DFT results

Q: What does DFT-r2SCAN give for orthorhombic TlCu₂O₂ (Imma)?
A: The DOS effective mass md* of the conduction band is 2.8 m₀, the 300 K effective density of conduction-band states NC is 1.2e+20 per cm³, the ΔE to next CB (same spin) is 0.13 eV, the hole mass is 2.9 m₀, the m*_DOS,h is 4.3 m₀ and the effective density of states at the valence band edge at room temperature is 2.2e+20 per cm³.